Formula; Space group; Case; Functional; Remark; Result
amorphous InGaZnO4 (cooled at 270 K/ps); -; "Zn atom (bonded to 4 O; 3.85 Å from the defect) at an O vacancy (charge +2; the missing O was bonded to 1 In and 2 Zn; nearest metals Zn at 2.6 Å, Zn at 2.7 Å, In at 3.1 Å, Zn at 3.5 Å and Ga at 3.6 Å)"; LAK on r²SCAN geometries; "such values missed their lab check; a learned potential made the glass; includes a lasting rearrangement of the glass"; quadrupole coupling C_Q of ⁶⁷Zn 24.6 MHz
α-quartz SiO2; P3_221, trigonal; oxygen self-interstitial complexed with the oxygen self-interstitial, charge +1, spin 1/2, about C2 symmetry, nucleus: Si with 4 O at 1.59 to 1.64 Å, 2.82 Å from the atom with the most spin, mean of 2 alike; HSE06; the isotropic part lacks core polarization; "isotropic ²⁹Si hyperfine coupling a -1.28 MHz; axial ²⁹Si hyperfine coupling b (A∥ = a + 2b) -0.63 MHz"
In2O3 (Ia-3) doped with tin to 9.5×10²⁰ cm⁻³ (3.12% of the indium sites); -; periodic array of neutral dopants, site beside 6 O, at the undoped r2SCAN lattice, site symmetry -3, no spin-orbit coupling; HSE06 on r²SCAN geometries; "not checked against measurements; another form is close in energy, and other methods may prefer it"; Fermi level above the conduction band edge 1.218 eV
Y–Gd co-doped polar o-phase HfO2 (Pca2_1) with Y on 6.25% and Gd on 6.25% of cation sites, compensated by vacancies on 3.12% of O sites; -; stress-free, one quasi-random Hf28Y2Gd2O62 cell, single domain, axis 1 the long one and 3 along the polarization as counted from fluorite; HSE06; not checked against measurements; "piezoelectric constant d33 -0.9 pm/V; piezoelectric constant d31 -1.1 pm/V; piezoelectric constant d32 -2.0 pm/V; piezoelectric constant d15 0.2 pm/V; piezoelectric constant d24 6.9 pm/V; piezoelectric constant d33,f of a clamped film (along c) -1.83 pm/V"
InAs (F-43m) with Te on 6.25% of the As sites (1.1×10²¹ cm⁻³); -; periodic array of neutral dopants, at the undoped r2SCAN+rVV10 lattice, no spin-orbit coupling; TASK on r²SCAN geometries; not checked against measurements; "shift of the valence band edge on doping (aligned at the host's cores) -0.102 eV; spectral weight kept by the valence band edge 99 %; share of the valence band edge on Te 4.9 %; shift of the conduction band edge on doping (aligned at the host's cores) -0.048 eV; spectral weight kept by the conduction band edge 99 %; share of the conduction band edge on Te 2.0 %"
CH2CCHCCH2(ads) → CH2CCHCCH(ads) + H(ads) on NiAl(110) with mixed Al/Ni termination; -; -; r²SCAN+rVV10//rev-vdW-DF2; not checked against measurements; reaction energy (each species adsorbed separately) 0.14 eV
perovskite CaTiO3 with 5 Hf for Ti in 8 formula units; -; one quasi-random cell, stress-free, space group P1, pseudocubic axes a ≤ b ≤ c, single domain at 0 K and fixed strain; PBEsol; "the same calculation in r2SCAN+rVV10 missed its lab check; the cell is polar, so this may be a frozen ferroelectric's response; r2SCAN+rVV10 overestimates undoped CaTiO3's permittivity"; "mean static permittivity 39.7; static permittivity along a 40.7; static permittivity along b 45.4; static permittivity along c 33.0"
rutile TiO2 with 1 La for Ti and 1 F for O in 16 formula units; -; lowest arrangement found, stress-free, space group Cm, the ideal rutile cell's axes a ≤ b; r²SCAN+rVV10; "not checked against measurements; the rutile cell is partly reconstructed; the rutile cell can't hold a distortion that may lower it; the cell is polar, so this may be a frozen ferroelectric's response; undoped rutile TiO2 comes out much too soft; includes local shifts around the defects"; ionic polarization from formal charges 10.9 μC/cm²
a-Si3N4 with 4.3 NH2/nm² and 4.3 NH/nm²; -; "tricarbonyl(2,3-dimethylbutadiene)ruthenium adsorbed on a full inhibitor layer of acetic acid (bound by AcOH + NH2* → C2H3O2* + NH3; 4.3 per nm²), less one molecule per cell,, 1.16 nm² cell, gas at 10 Pa"; transition-state theory on optB88-vdW//r²SCAN+rVV10; "not checked against measurements; one patch of a glass that a learned potential made; the slab has a lower form; with estimated vibrations"; log10 of the equilibrium fractional coverage by the intact molecule, ignoring reactions (250 °C) -6.2
zincblende SiC; -; W_{i} diffusion, path: the lowest for long-range travel, charge +1; PBEsol; not checked against measurements; "lowest principal value of the saddle's elastic dipole less the ground state's orientation average (positive if it expands the crystal) -6.5 eV; middle principal value of the saddle's elastic dipole less the ground state's orientation average (positive if it expands the crystal) -4.7 eV; highest principal value of the saddle's elastic dipole less the ground state's orientation average (positive if it expands the crystal) 0.4 eV"
gas-phase dissociative electron attachment e⁻ + Pt(CO)2(NCMe) → Pt(CO)2⁻ + MeCN; -; NCMe: acetonitrile; PBE0-D3(BJ)//ωB97X-D3(BJ); not checked against measurements; thermochemical threshold energy at 0 K -0.61 eV
N-vacancy defect near the interface between Si3N4 and Si(111); -; 4.2 Å into the amorphous Si3N4 from interface 2, at a site bonded to 3 Si; HSE06; "one site in one model; includes a wider rearrangement of the stack; not converged with the cell's size; this method missed its lab check"; "transition level above valence band of Si (+1/0) 0.75 eV; transition level below conduction band of Si (+1/0) 0.38 eV; transition level above valence band of amorphous Si3N4 (+1/0) 2.08 eV; transition level below conduction band of amorphous Si3N4 (+1/0) 2.36 eV"